The reaction In-O + NH3 → In-NH2 + H-O of one molecule with one In-O bond in glassy InGaZnO4 (at one 2.13 Å bond picked as typical, with the attacked In bonded to 5 O, and the leaving O to 1 Ga, 2 Zn and 1 In at angles of 110°, 114° and 116° to the bond, with the molecule beside it, before it reacts) was studied in r²SCAN+rVV10 (remark: a learned potential made the glass; other bonds change too), where its distance from the attacked In to the leaving O equals 2.15 Å, its distance from the attacked In to the molecule's N equals 3.83 Å, its distance from the molecule's N to the transferred H equals 1.03 Å and its distance from the leaving O to the transferred H equals 4.76 Å.
The reaction In-O + CH3OH → In-OCH3 + H-O of one molecule with one In-O bond in glassy In2O3 (at one 2.24 Å bond picked for a low transition state, with the attacked In bonded to 5 O, and the leaving O to 4 In at angles of 97°, 101° and 135° to the bond, in the product) was studied in r²SCAN+rVV10 (remark: a learned potential made the glass; other bonds change too; the molecule falls apart with no barrier), where its distance from the attacked In to the leaving O equals 3.47 Å, its distance from the attacked In to the molecule's O equals 2.16 Å, its distance from the molecule's O to the transferred H equals 1.51 Å and its distance from the leaving O to the transferred H equals 1.01 Å.